| formula | case | theory | working capacity [mmol/g] |
|---|---|---|---|
| SiO2 zeolite TON at 298 K and 8 bar | CF4/N2 mixture with 10% CF4, desorption pressure 0.02 bar | VASP (rev-vdW-DF2) | 0.360 |
| ATS-type BPO4 at 325 K and 3.5 bar | 10% CF4 in N2, emptied to 0.02 bar | VASP (PBE-TS) | 0.412 |
| CAN-AlPO4 (365 K, 2 bar) | CF4/N2 mixture with 10% CF4, desorption pressure 0.02 bar | VASP (rev-vdW-DF2) | 0.203 |